Simulation summary

When CsRbPd in Pnma, orthorhombic is calculated with r²SCAN, the volume is 41.7 Å³/atom. When Cs10Pd3Pt2 in Immm is calculated with PBE, the volume is 49.4 Å³/atom.